Hf2N2Se [P6_3/mmc], Se self-interstitial, in the growth regime where the defect forms most readily / r2SCAN with HSE06 band edges (remark: further charges may be stable) / formation energy with the Fermi level at midgap: 6.32 eV